Simulation summary

r2SCAN predicts that Ag$_4$SiGeS$_6$ (Cm) has an average nearest-neighbor distance at the 4-coordinate S site of 2.439 Å.
HSE06 gives GaGe (P4/nmm) (remark: doubtful) an average Fermi velocity of 12.25 10⁵ m/s.